DFT results

SCAN predicts that TaHfCN (space group P3m1) has a density of states within about 0.2 eV of the Fermi energy of 0.611 states/eV per atom and an average electron speed at the Fermi level of 3.355 10⁵ m/s.
DFT (PBEsol) gives B2 cobalt aluminide (space group Pm3̄m) (+4.5% uniaxial strain along [111]) a density of states within about 0.2 eV of the Fermi energy of 0.448 states/eV per atom, an average electron speed at the Fermi level of 3.095 10⁵ m/s, an elastic strain energy of 22.29 meV atom⁻¹ and an axial stress under uniaxial loading (tensile positive) of 13.30 GPa.